{"compound": "PbAl2TiO6", "space_group": "No. 15", "system": "(001) surface, 5.5 Å slab", "method": "HSE", "electron affinity [eV]": 2.34}
{"compound": "In2AlSb3", "space_group": "No. 44", "system": "(010) surface, 13.6 Å slab", "method": "HSE06@PBE", "electron affinity [eV]": 3.55}
{"compound": "germania (GeO2)", "space_group": "No. 33", "system": "(010) surface, 7.2 Å slab", "method": "HSE", "electron affinity [eV]": 5.02}
{"compound": "Cd2SnGeP4", "space_group": "No. 82", "system": "(100) surface, 5.8 Å slab", "method": "r²SCAN", "electron affinity [eV]": 3.87}
{"compound": "lithium orthoniobate (Li3NbO4)", "space_group": "No. 139", "system": "(100) surface, 4.1 Å slab", "method": "r²SCAN+D3(BJ)", "electron affinity [eV]": 2.25}
{"compound": "RaCd2Sb2", "space_group": "P-3m1", "system": "(11-20) surface, 12.0 Å film", "method": "HISS+SOC", "electron affinity [eV]": 3.01}
{"compound": "Cs2Cd2SPo2", "space_group": "C2/m", "system": "(010) surface, 9.4 Å film", "method": "r²SCAN+rVV10", "electron affinity [eV]": 2.95}
{"compound": "Cs2MoOCl5", "space_group": "No. 107", "system": "(100) surface, 7.2 Å slab", "method": "GGA-PBEsol", "electron affinity [eV]": 4.56}